r2SCAN shifted to the HSE06 gap+SOC run on NaTl2PaSe4 in P2/m finished: calculated offset of the absorption onset above the band gap = 0.86 eV, energy at which direct absorption first reaches 10 per micrometre = 2.79 eV, absorption coefficient at 589 nm from direct transitions = 1.7 per μm, limiting efficiency of a 0.5-micrometre-thick solar cell based on the direct absorption spectrum = 11.4 %
r2SCAN+rVV10 run on Cs2MnSnSe4 in Fddd finished: magnitude of e²qQ/h at the Mn site = 4.96 MHz, highest pure quadrupole resonance frequency of manganese = 1.39 MHz, Vzz at the Sn nucleus = -1.35 ×10²¹ V/m², (Vxx − Vyy)/Vzz at the Sn site = 0.74, Vzz at the Se nucleus = 29.7 ×10²¹ V/m², (Vxx − Vyy)/Vzz at the Se site = 0.39
DFT-r2SCAN run on Mg6RuO8 in Fm-3m finished: average spin moment per Ru atom including induced moments = 1.97 μ_B
DFT-r2SCAN run on Li2NH in Pnma finished: enthalpy of formation = -0.56 eV/atom [observed: Li2NH (cubic): formation enthalpy -221 kJ/mol, or -0.573 eV/atom (298 K)]